r2SCAN meta-GGA run on Ti3Al4C6 (R-3m) finished: resistivity–mean free path product along the worst axis = 482 ×10⁻¹⁶ Ω m²
r2SCAN+rVV10 shifted to the HSE06 gap run on RaAg2GeSe4 (I222) finished: refractive index n_a at 589 nm = 2.91, refractive index n_b at 589 nm = 2.90, refractive index for 589 nm light polarised parallel to the c-axis = 2.69
r2SCAN meta-GGA run on Ti5CoZn4 (P4/mmm) finished: resistivity–mean free path product along the worst axis = 83.1 ×10⁻¹⁶ Ω m², degree of spin polarization of the current = -3 %
r2SCAN+rVV10 run on C13H16O4S (P21) finished: mean Bader basin volume V_Bader of C = 10.3 Å³, mean Bader basin volume V_Bader of H = 6.3 Å³, mean Bader basin volume V_Bader of O = 16.2 Å³, mean Bader basin volume V_Bader of S = 7.1 Å³
r2SCAN meta-GGA run on Ca2MgZn (P4/mmm) finished: reflectance at a wavelength of 450 nm = 61 %, reflectance at a wavelength of 550 nm = 57 %, reflectance at a wavelength of 633 nm = 51 %, reflectance at a wavelength of 650 nm = 52 %
r2SCAN shifted to the HSE06 gap run on BaCuCrS3 (P21/m) finished: refractive index at 589 nm in a direction 20° from the a axis = 2.88, refractive index n_b at 589 nm = 3.14, RI at 589 nm (39° from the c axis) = 3.35
r2SCAN meta-GGA run on CaRu2Al10 (Cmcm) finished: minimum ruthenium–aluminum bond distance d_min = 2.56 Å, minimum Al–Al interatomic distance = 2.60 Å, minimum calcium–aluminum bond distance d_min = 3.16 Å
HSE06 hybrid DFT run on Cs3NaZn2F9 (P-3m1) finished: highest Zn on-site moment magnitude within atom-centered spheres = 0.12 Bohr magnetons, highest F on-site moment magnitude within atom-centered spheres = 0.11 Bohr magnetons